First-principles data

reaction RuCp2* + O* → Ru(cyclo[CCHCHCHCH])(Cp)* + OH* on Ru(10-15) by optB88-vdW//rev-vdW-DF2 (remark: this method puts whole depositions too far uphill) → surface reaction energy ΔE, each adsorbate in its own cell -0.73 eV